* rhombohedral bismuth telluride, substitutional vanadium impurity at the bismuth site: HSE06 (remark: this method missed its lab check) highest thermodynamically stable charge state 0.00 e, lowest stable charge state q -1 e
* ordered Mg0.125Zn0.875Se [F-43m, no. 216], point defect Cr(Zn), an ordered alloy, on the 4b site with 4 Se neighbours at a mean 2.47 Å: r2SCAN with HSE06 band edges (remark: a charge may not be stable; this method missed its lab check) highest thermodynamically stable charge state 2 e
* zinc-blende CdTe [F-43m], N on Te's site: HSE06 (remark: not checked against measurements) highest thermodynamically stable charge state 0.00 e, lowest stable charge state q -1 e
* sphalerite (zinc sulfide), point defect Cu(Zn): HSE06 (remark: a further charge may be stable; this method missed its lab check) highest thermodynamically stable charge state 0.00 e, lowest stable charge state q -1 e